{"formula": "clean (111) surface of platinum", "case": "surface Pt atom (bonded to 9 Pt, and to Cl of the adsorbate; level with the adsorbate-free surface's top heavy atom; one of 4 alike) beside the adsorbed product of the step AlCl3 → AlCl2* + Cl*, coverage 0.94 per nm²", "xc": "PBEsol ΔSCF on r2SCAN+rVV10 geometries", "remark": "its lab check passed, but had no case like this; the program warned about the relaxation's electronic state; the product may have lower forms", "Pt 4f7/2 BE (vs. EF, one-point calibration to experiment) [eV]": 70.93, "Pt 4f7/2 CLS relative to the substrate component [eV]": -0.13}